Computed values

Task: estimate the PBE+D3(BJ) result for an isolated sheet of GeSSe (P3m1, no. 156) (number of layers: 3) (remark: doubtful).
Answer: work function 5.93 eV

Task: estimate the optB88-vdW result for the (010) surface of TiTaAl4 (Amm2, no. 38) (3.9 Å slab).
Answer: work function 4.45 eV

Task: estimate the DFT-PBE result for the (100) surface of Ti2AlAs (Imm2, no. 44) (3.4 Å slab).
Answer: work function 4.00 eV

Task: estimate the DFT-r2SCAN result for the (100) surface of Sc2Ni2Sn (P4/mbm, no. 127) (3.6 Å slab).
Answer: work function 3.28 eV

Q: What does DFT-PBEsol give for a film with its surfaces parallel to the (110) planes of AlCu (≈14-Å-thick layer)?
A: The work function is 4.53 eV.

Task: estimate the DFT-PBE result for the (100) surface of PtNi2 (Immm) (6.7 Å film).
Answer: work function 4.68 eV

Q: What does PBE+D3(BJ) give for an isolated sheet of HfSeTe (P3m1, no. 156) (number of layers: 3) (remark: doubtful)?
A: The work function is 4.76 eV.

Task: estimate the DFT-r2SCAN result for a (100) film of SnBi (about 9 Å thick, with In for the outermost Sn).
Answer: work function 4.20 eV

Q: What does DFT-r2SCAN give for the (010) surface of FeTeS (Pmn21, no. 31) (19.4 Å slab) (remark: doubtful)?
A: The work function is 5.11 eV.

Task: estimate the DFT-PBE result for a film with its surfaces parallel to the (001) planes of Co (about 14 Å thick, with rhodium in place of the outermost cobalt).
Answer: work function 5.04 eV

Q: What does DFT-PBE give for the (10-10) surface of In2AlP3 (P-3m1, no. 164) (9.8 Å slab)?
A: The work function is 4.56 eV.

Task: estimate the DFT-r2SCAN result for the (010) surface of Rb2Pd3Se4 (Fddd) (11.3 Å film).
Answer: work function 4.22 eV

Task: estimate the DFT-PBE result for the (11-20) surface of Si2CGe (P3m1, no. 156) (5.2 Å slab).
Answer: work function 4.70 eV

Task: estimate the optB88-vdW result for a (110) film of Cu (about 9 Å thick).
Answer: work function 4.66 eV

Task: estimate the DFT-PBE result for the (110) surface of B1 InN (11.5 Å slab).
Answer: work function 4.27 eV

Task: estimate the DFT-PBEsol result for a (101) film of Th2Cu (about 9 Å thick, with Au for the outermost Cu).
Answer: work function 3.43 eV